DFT results

## Rb₃NaMg₄F₁₂ (space group Im3̄m), Cuᵢ×, 40 atoms/cell
PBE results
total spin moment per cell: 1 Bohr magnetons
largest atomic spin magnetic moment: 0.181 Bohr magnetons

## GaAl2As3 (space group Imm2)
HSE06 results
computed energy band gap: 2.11 eV

## TaAl3, (100) film, about 8 Å thick, with Ga for the outermost Al
PW91 results
density of states within about 0.2 eV of the Fermi energy: 0.588 states/eV per atom

## 1T-tin diselenide (space group P3̄m1), nanosheet, 3 ML
HSE06@PBE results
computed energy band gap: 1.23 eV
experimental value: bulk SnSe2 (CdI2 type, P-3m1): band gap = 1.03 eV (single crystal, 77 K, indirect, forbidden transitions, phonon energy ignored, optical absorption edge)